{"formula": "cobalt monoaluminide", "sg": "P2_13, No. 198", "xc": "MACE-MPA-0 (machine-learned potential)", "heat of formation [eV per atom]": -0.44, "expt.": "CoAl (Pm-3m): formation enthalpy -26.4 kcal/mol (298 K)"}
{"formula": "HfO6Pb2Ti", "sg": "I4mm, No. 107", "xc": "RPBE", "remark": "doubtful: it includes the strain energy of another functional's geometry", "heat of formation [eV per atom]": -2.30}
{"formula": "MgNiO2", "sg": "P-3m1, No. 164", "xc": "revPBE", "remark": "doubtful: it includes the strain energy of another functional's geometry", "heat of formation [eV per atom]": -1.46}
{"formula": "Ta2SSe3", "sg": "Cm", "xc": "PBE+D3(BJ)", "heat of formation [eV per atom]": -0.91}
{"formula": "hafnium germanate", "sg": "P-42_1m, No. 113", "xc": "WC", "remark": "doubtful: it includes the strain energy of another functional's geometry", "heat of formation [eV per atom]": -2.56}
{"formula": "LiNbCl3", "sg": "P63/mmc", "xc": "SevenNet-l3i5 (machine-learned potential)", "heat of formation [eV per atom]": -1.19}
{"formula": "CsF6Na2Sc", "sg": "I4/m, No. 87", "xc": "MS2", "remark": "doubtful: it includes the strain energy of another functional's geometry", "heat of formation [eV per atom]": -3.03}
{"formula": "InGaO3", "sg": "C2/m", "xc": "WC", "remark": "doubtful: it includes the strain energy of another functional's geometry", "heat of formation [eV per atom]": -1.68}
{"formula": "In2O3", "sg": "R-3", "xc": "PBE+D3", "heat of formation [eV per atom]": -1.51, "expt.": "In2O3 (Ia-3): formation enthalpy -221.3 kcal/mol, or -1.919 eV/atom (298 K)"}
{"formula": "quartz (silicon(IV) oxide)", "sg": "P3_221, No. 154", "xc": "DFT-r2SCAN", "remark": "doubtful: it includes the strain energy of another functional's geometry", "heat of formation [eV per atom]": -3.06, "expt.": "formation enthalpy -910.7 kJ/mol (alpha quartz, single crystal, 298.15 K)"}
{"formula": "PdPtSeTe", "sg": "Pmm2", "xc": "SevenNet-0 (machine-learned potential)", "heat of formation [eV per atom]": -0.31}
{"formula": "Hf3O8W", "sg": "C2/m, No. 12", "xc": "DFT-PBEsol", "heat of formation [eV per atom]": -3.05}
{"formula": "nickel(IV) oxide", "sg": "Cmcm, No. 63", "xc": "r2SCAN+rVV10", "heat of formation [eV per atom]": -0.67}
{"formula": "Al2GaN4Y", "sg": "Pm, No. 6", "xc": "MACE-MPA-0 (machine-learned potential)", "heat of formation [eV per atom]": -1.10}
{"formula": "zinc-blende AlP", "sg": "F-43m", "xc": "PBE+D3(BJ)", "heat of formation [eV per atom]": -0.63, "expt.": "formation enthalpy -164.4 kJ/mol (cubic, 298 K)"}
{"formula": "CGe5Si4Sn2", "sg": "P3m1, No. 156", "xc": "DFT-PBE", "heat of formation [eV per atom]": 0.36}